DFT results

crystal & symmetry & case & functional & remark & magnetic moment per atom [μ_B/atom] \\
\hline
Cr$_2$Co$_3$ & I4/mmm, no. 139 & at 10 GPa & DFT-PBEsol & doubtful & 0.06 \\
FePO & P2$_1$/c, no. 14 & - & DFT-PBEsol & - & 0.33 \\
Co$_2$Pt$_2$NiAl & C2/m, no. 12 & 120° magnetic spiral & DFT (LDA) & - & 0.00 \\
Nb$_2$MnPd$_9$ & P4/mmm, no. 123 & - & DFT (r2SCAN) & - & 0.43 \\